Calculated properties

| Formula | Symmetry | System | Theory | Remark | Result |
|---|---|---|---|---|---|
| CaBe2Ge2-type SrPt2As2 | - | after r2SCAN structural relaxation | HSE06 + Boltzmann transport with a constant relaxation time | the same calculation in r2SCAN missed its lab check on Hall coefficients for a constant mean free path; so anisotropic that a polycrystal's value can lie far from the mean | ordinary RH at 295 K (H ∥ a, low-field limit, negative if electron-like) 6.35 ×10⁻¹⁰ m³/C; ordinary weak-field Hall coefficient at 295 K with the field along the c axis (negative for electron-like carriers) -2.30 ×10⁻¹⁰ m³/C; directional mean of the ordinary Hall coefficient for ωcτ ≪ 1 at 295 K (RH < 0 for electrons) 3.47 ×10⁻¹⁰ m³/C |
| SrIrGe3 | I4mm | r2SCAN structure | PBEsol + Boltzmann transport with a constant mean free path | the same calculation in r2SCAN missed its lab check; the mean Hall coefficient's sign depends on the scattering that is assumed | ordinary RH at 295 K (H ∥ a, low-field limit, negative if electron-like) -0.901 ×10⁻¹⁰ m³/C; ordinary weak-field Hall coefficient at 295 K with the field along the c axis (negative for electron-like carriers) 1.51 ×10⁻¹⁰ m³/C; directional mean of the ordinary Hall coefficient for ωcτ ≪ 1 at 295 K (RH < 0 for electrons) -0.099 ×10⁻¹⁰ m³/C |
| antifluorite Ir2P | - | after r2SCAN structural relaxation | HSE06 + Boltzmann transport with a constant relaxation time | the same calculation in r2SCAN missed its lab check on Hall coefficients for a constant mean free path; the lattice has imaginary phonons at 295 K in one or more functionals | low-field ordinary Hall constant at 295 K (positive if hole-like) 1.64 ×10⁻¹⁰ m³/C |
| YCuSb2 | P4/nmm | r2SCAN structure | PBEsol + Boltzmann transport with a constant relaxation time | the same calculation in r2SCAN missed its lab check on Hall coefficients for a constant mean free path; the mean Hall coefficient's sign depends on the scattering that is assumed; so anisotropic that a polycrystal's value can lie far from the mean | ordinary RH at 295 K (H ∥ a, low-field limit, negative if electron-like) -4.58 ×10⁻¹⁰ m³/C; ordinary weak-field Hall coefficient at 295 K with the field along the c axis (negative for electron-like carriers) 0.868 ×10⁻¹⁰ m³/C; directional mean of the ordinary Hall coefficient for ωcτ ≪ 1 at 295 K (RH < 0 for electrons) -2.77 ×10⁻¹⁰ m³/C |